First-principles data

r2SCAN run on 4H-zinc monosulfide finished: formation energy per atom = -1.0 eV atom⁻¹; vs measured: ZnS (zincblende, F-43m): formation enthalpy = -206 kJ/mol (298.15 K)
r2SCAN run on MgNa2Cl4 (Pbam) finished: formation energy per atom = -2.1 eV atom⁻¹
LAK run on Zn4RbP3 (P4/mmm) finished: formation energy per atom = -0.5 eV atom⁻¹
r2SCAN run on Ag2CaGeSe4 (P-42m) finished: formation energy per atom = -0.7 eV atom⁻¹
r2SCAN+rVV10 run on Ir5Rh (P4/mmm) finished: formation energy per atom = 0.0 eV atom⁻¹
r2SCAN run on CeY4S7 (Cm) finished: formation energy per atom = -2.4 eV atom⁻¹
r2SCAN run on Nb3Bi4LiO14 (C2/c) finished: formation energy per atom = -2.2 eV atom⁻¹
r2SCAN run on K2S3O6 (dipotassium trithionate) (Pnma) finished: formation energy per atom = -1.6 eV atom⁻¹; vs measured: formation enthalpy = -1.615 eV/atom
r2SCAN+rVV10 run on MgSrBaAs2 (Cmc2_1) finished: formation energy per atom = -1.3 eV atom⁻¹
r2SCAN run on AlSc2 (P6_3/mmc) finished: formation energy per atom = -0.4 eV atom⁻¹
r2SCAN run on NaAlO2 (sodium aluminum dioxide) (Pna2_1) finished: formation energy per atom = -2.8 eV atom⁻¹; vs measured: formation enthalpy = -1137.3 kJ/mol (298 K)
r2SCAN run on SrBaSiO4 (P2_1/m) finished: formation energy per atom = -3.2 eV atom⁻¹